DFT results

Q: What does PET-MAD, harmonic, on a structure that the potential relaxed and DFT didn't give for Cu5NbO4 (space group P1)?
A: The frequency of the softest zone-centre optic mode with a machine-learning interatomic potential (negative when imaginary) is 7 cm⁻¹, the MLIP highest zone-center phonon frequency without the non-analytical correction is 905 cm⁻¹, the MLIP-predicted frequency of the softest cell-doubling mode (negative for an unstable mode) is -28 cm⁻¹, the largest imaginary phonon frequency from a machine-learning potential (given as negative, 0 if none) is -28 cm⁻¹ and the maximum phonon frequency (machine-learning potential) is 959 cm⁻¹.

Q: What does PET-MAD, harmonic, on a structure that the potential relaxed and DFT didn't give for ZrTi2N4 (space group Cmcm)?
A: The frequency of the softest zone-centre optic mode with a machine-learning interatomic potential (negative when imaginary) is 91 cm⁻¹, the MLIP highest zone-center phonon frequency without the non-analytical correction is 704 cm⁻¹, the MLIP-predicted frequency of the softest cell-doubling mode (negative for an unstable mode) is 44 cm⁻¹, the largest imaginary phonon frequency from a machine-learning potential (given as negative, 0 if none) is 0 cm⁻¹, the maximum phonon frequency (machine-learning potential) is 731 cm⁻¹ and the mean phonon frequency ⟨ω⟩ (MLIP) is 395 cm⁻¹.

Task: estimate the PET-MAD, harmonic, on a structure that the potential relaxed and DFT didn't result for Cu4Si3 (space group R-3m).
Answer: frequency of the softest zone-centre optic mode with a machine-learning interatomic potential (negative when imaginary) 7 cm⁻¹, MLIP highest zone-center phonon frequency without the non-analytical correction 503 cm⁻¹, MLIP-predicted frequency of the softest cell-doubling mode (negative for an unstable mode) -56 cm⁻¹, largest imaginary phonon frequency from a machine-learning potential (given as negative, 0 if none) -56 cm⁻¹ and maximum phonon frequency (machine-learning potential) 503 cm⁻¹

Q: What does PET-MAD, harmonic, on a structure that the potential relaxed and DFT didn't give for niobium monoselenide (space group Pmc21)?
A: The frequency of the softest zone-centre optic mode with a machine-learning interatomic potential (negative when imaginary) is 83 cm⁻¹, the MLIP highest zone-center phonon frequency without the non-analytical correction is 280 cm⁻¹, the MLIP-predicted frequency of the softest cell-doubling mode (negative for an unstable mode) is 6 cm⁻¹, the largest imaginary phonon frequency from a machine-learning potential (given as negative, 0 if none) is 0 cm⁻¹, the maximum phonon frequency (machine-learning potential) is 280 cm⁻¹ and the mean phonon frequency ⟨ω⟩ (MLIP) is 171 cm⁻¹.